{"compound": "Y3Co7Ni2", "space_group": "No. 12", "system": "neutral vacancy on the Ni sublattice, 36 atoms per supercell, pure elements as reference", "method": "PBEsol", "remark": "doubtful: it relaxed to a cell whose proportions differ from the given one's by over 8%", "E_f [eV]": 1.44}
{"compound": "tungsten diarsenide", "space_group": "No. 12", "method": "PBEsol", "mean density of states in a window of roughly ±0.4 eV centred on E_F [states/eV per atom]": 0.397}
{"compound": "Rh4InSn6", "space_group": "I-42m", "system": "(001) surface, 9.7 Å film", "method": "r2SCAN+SOC", "theoretical bandgap [eV]": 0.00}
{"compound": "(1 0 0)-oriented TaNb2Ge2 surface", "space_group": "No. 127", "system": "thickness t = 10.2 Å", "method": "WC", "E_vac − E_F [eV]": 4.08}
{"compound": "La2PtPdP2", "space_group": "P-6m2", "system": "Se substituting for P (next to 3 Pd), 1 in 8", "method": "PBEsol", "mean density of states in a window of roughly ±0.4 eV centred on E_F [states/eV per atom]": 0.497}
{"compound": "(11-20)-oriented Pt2Cu3Al2 surface", "space_group": "No. 160", "system": "thickness t = 4.1 Å", "method": "LDA", "remark": "doubtful: it includes the strain energy of another functional's geometry", "surface energy [J/m2]": 2.18}
{"compound": "Ba2YTaO6", "space_group": "I4/m", "system": "(100) surface, 11.8 Å film", "method": "HSE06", "VBM depth below vacuum [eV]": 6.45}
{"compound": "Y3Pd2Ga3Ge", "space_group": "No. 189", "method": "SCAN+rVV10", "remark": "doubtful: it includes the strain energy of another functional's geometry", "formation energy per atom [eV atom⁻¹]": -0.90}
{"compound": "Pd7Au6Sn3", "space_group": "P4/mmm", "system": "neutral Sn-on-Au antisite (site 3 of 3), 32-atom cell, from the pure elements", "method": "r2SCAN+SOC", "remark": "doubtful: it includes the strain energy of another functional's geometry", "E_f [eV]": 0.18}
{"compound": "Ti2WIn", "space_group": "No. 123", "system": "neutral W-on-In antisite defect, supercell of 32 atoms", "method": "PBEsol", "mean density of states in a window of roughly ±0.4 eV centred on E_F [states/eV per atom]": 0.744}
{"compound": "(0 0 1)-oriented Ca2ZnO3 surface", "space_group": "No. 71", "system": "thickness t = 14.5 Å", "method": "HSE06", "surface energy [J/m2]": 1.44}
{"compound": "Pd3S2", "space_group": "No. 155", "method": "r2SCAN+rVV10", "mean density of states in a window of roughly ±0.2 eV centred on E_F [states/eV per atom]": 0.360}
{"compound": "Mg3Y3AuCu2", "space_group": "P31m", "system": "neutral Cu vacancy, 27-atom cell", "method": "r2SCAN", "mean density of states in a window of roughly ±0.4 eV centred on E_F [states/eV per atom]": 0.775}
{"compound": "Hf5ZrC2N4", "space_group": "No. 164", "system": "neutral vacancy on the Hf sublattice (site 2 of 3), 36 atoms per supercell, pure elements as reference", "method": "HSE06", "remark": "doubtful: it includes the strain energy of another functional's geometry", "E_f [eV]": 1.92}
{"compound": "(1 0 0)-oriented Mg4PdAl surface", "space_group": "No. 97", "system": "thickness t = 6.7 Å", "method": "EAM (force field)", "surface energy [J/m2]": 0.63}
{"compound": "(1 0 0)-oriented BaAu4As2 surface", "space_group": "No. 12", "system": "thickness t = 12.0 Å", "method": "r2SCAN+SOC", "theoretical bandgap [eV]": 0.00}
{"compound": "Ag2HgGeSe3Te", "space_group": "No. 8", "system": "Cu on the Ag site, substituted fraction x = 1/8", "method": "PET-OMat-S (machine-learned potential)", "substitution energy [eV]": -0.05}
{"compound": "TiPd12Sn3", "space_group": "P4/mmm", "system": "neutral Sn-on-Pd antisite (site 5 of 5), 32-atom cell, from the pure elements", "method": "optB88-vdW", "remark": "doubtful: it includes the strain energy of another functional's geometry", "E_f [eV]": 1.82}
{"compound": "(1 0 0)-oriented bismuth orthophosphate surface", "space_group": "No. 63", "system": "thickness t = 7.0 Å", "method": "r2SCAN", "surface energy [J/m2]": 0.44}
{"compound": "(11-20)-oriented HgBiAs surface", "space_group": "No. 156", "system": "thickness t = 6.1 Å", "method": "HSE06", "remark": "doubtful: this k-mesh is coarse for a metal", "electron affinity χ [eV]": 3.76}
{"compound": "Fe2Sc4SiGe3", "space_group": "Cm", "method": "HISS", "theoretical bandgap [eV]": 0.00}
{"compound": "(0 1 0)-oriented Ga4AlAsSb4 surface", "space_group": "No. 8", "system": "thickness t = 4.3 Å", "method": "PBEsol", "electron affinity χ [eV]": 3.85}
{"compound": "CdHgS2", "space_group": "No. 33", "method": "sX-LDA", "theoretical lowest direct bandgap [eV]": 1.005}
{"compound": "Sr8SiGe3O16", "space_group": "P1", "method": "r2SCAN", "remark": "doubtful", "harmonic mean of the directional hole effective masses [mₑ]": 8.444}
{"compound": "UGeO4", "space_group": "I41/a", "system": "(001) surface, 5.5 Å film", "method": "PBEsol", "surface energy [J/m2]": 1.00}
{"compound": "(1 0 0)-oriented NaMn3O6 surface", "space_group": "No. 12", "system": "thickness t = 9.4 Å", "method": "r2SCAN", "maximum local spin moment [Bohr magnetons]": 3.626}
{"compound": "MoNiB2", "space_group": "Pnma", "system": "(001) surface, 4.5 Å film", "method": "HSE06", "remark": "doubtful: it includes the strain energy of another functional's geometry", "surface energy [J/m2]": 2.31}
{"compound": "YScPt2", "space_group": "No. 11", "system": "Ta on the Y site, substituted fraction x = 1/8", "method": "r2SCAN+SOC", "mean density of states in a window of roughly ±0.4 eV centred on E_F [states/eV per atom]": 0.477}
{"compound": "Cs2Fe4Sb3P", "space_group": "Amm2", "method": "TM", "remark": "doubtful: it includes the strain energy of another functional's geometry", "formation energy per atom [eV atom⁻¹]": -0.10}
{"compound": "Ti4AuC2As", "space_group": "No. 187", "system": "neutral As-on-Au antisite defect, supercell of 32 atoms", "method": "LDA", "mean density of states in a window of roughly ±0.4 eV centred on E_F [states/eV per atom]": 0.661}
{"compound": "orthorhombic silicon(IV) selenide", "space_group": "No. 72", "system": "Li on the Si site, substituted fraction x = 1/12", "method": "r2SCAN+rVV10", "net spin magnetization integrated over the cell [Bohr magnetons]": 3, "maximum local spin moment [Bohr magnetons]": 0.309}
{"compound": "anatase TiO2", "space_group": "I41/amd", "system": "(101) surface, 14.0 Å film", "method": "TASK", "electron affinity χ [eV]": 4.43, "experiment": "TiO2 (anatase, I41/amd): electron affinity 4.1 eV (conduction band minimum relative to vacuum)"}